Simulation summary

formula	space group	case	theory	result	lab value
NaAgCl$_2$	P4/mmm	-	HSE06+D3	theoretical smallest valence-to-conduction band separation at the same k-point 5.02 eV; mass per unit volume 4.02 g cm⁻³; energy relative to competing phases 1 meV atom⁻¹	-
Na2Sn2S3	C2/m	-	HSE06+D3	theoretical smallest valence-to-conduction band separation at the same k-point 1.83 eV; bandgap calculated with spin–orbit coupling (SOC) 1.47 eV; mass per unit volume 3.70 g cm⁻³; energy relative to competing phases 86 meV atom⁻¹	-
alpha-SbBr$_3$	-	-	HSE06 hybrid DFT	theoretical smallest valence-to-conduction band separation at the same k-point 4.20 eV	-
RbNaBr6	P2/m	-	HSE06 hybrid DFT	theoretical smallest valence-to-conduction band separation at the same k-point 3.23 eV	-
PbSb2Te4	R-3m	-	r2SCAN+rVV10	theoretical smallest valence-to-conduction band separation at the same k-point 0.36 eV	-
Ce$_2$O$_3$(CO$_3$)	Cmcm	spin polarization neglected	r2SCAN+rVV10	theoretical smallest valence-to-conduction band separation at the same k-point 1.19 eV	-
RbGeTaS$_5$	P$\bar{1}$	-	HSE06 hybrid DFT	theoretical smallest valence-to-conduction band separation at the same k-point 1.65 eV; bandgap calculated with spin–orbit coupling (SOC) 1.63 eV	band gap 1.92 eV (triclinic)
Y2GeI2	R-3m	-	HSE06+D3	theoretical smallest valence-to-conduction band separation at the same k-point 0.96 eV; mass per unit volume 5.42 g cm⁻³; energy relative to competing phases -49 meV atom⁻¹	-